Simulation summary

* slab model of the antipolar orthorhombic Pbca Hf0.5Zr0.5O2 (001) surface (free-standing, 6 cation layers), indices based on a 10.0 × 5.2 × 5.1 Å unit cell, alternating Hf/Zr layers, 2 substitution(s) of 2 F for one O per 53 Å² on each side: r2SCAN+rVV10 (remark: not checked against measurements) mean bond length in cation layer 1 (counted from the surface, mean of both faces) 2.063 Å, mean bond length in cation layer 2 (counted from the surface, mean of both faces) 2.142 Å, mean bond length in cation layer 3 (counted from the surface, mean of both faces) 2.141 Å
* free-standing rhombohedral (R3) HfO2(111) slab with 5 cation layers, indexed on a 5.1 × 5.1 × 5.1 Å cell, with 2 × (O replaced by NH) on each face per 44 Å² cell, faces named by its polarization as cut: r2SCAN+rVV10 (remark: not checked against measurements; the film left that phase as it relaxed, and what it became depends on the search) mean bond length in cation layer 1 (counted from the polarization's positive face) 2.180 Å, mean bond length in cation layer 2 (counted from the polarization's positive face) 2.151 Å, mean bond length in cation layer 3 (counted from the polarization's positive face) 2.151 Å, mean bond length in cation layer 4 (counted from the polarization's positive face) 2.151 Å, mean bond length in cation layer 5 (counted from the polarization's positive face) 2.180 Å